Calculated properties

SiF4 adsorbed on Si-terminated MnP-type RhSi(011) (axes b < a < c) precovered with 15.2 Si per nm² (surface cell area 1.58 nm²) was studied in rev-vdW-DF2, where its r_max(F–Si), adsorbate-internal bonds equals 1.58 angstrom.